DFT results

## tetragonal ordered Cd0.25Zn0.75Se in P-4m2, ε_biax = +1.5% in the (110) plane, all other strains zero
PBEsol results
energy relative to the unstrained structure: 4.293 meV atom⁻¹
average in-plane stress (tensile positive): 1.874 GPa

## monoclinic WYN3 in Pm, +1.2% (001) biaxial strain
PBEsol results
energy relative to the unstrained structure: 3.202 meV atom⁻¹
average in-plane stress (tensile positive): 2.880 GPa